First-principles data

formula	space group	method	remark	result
hexagonal Hf5Si3 (hafnium silicide)	No. 193	r2SCAN	-	V/N 18 Å³ per atom
CdCo on amorphous ZrO2	-	r²SCAN with HSE06 band edges	a learned potential made the glass; doubtful	Schottky barrier Φp 4.03 eV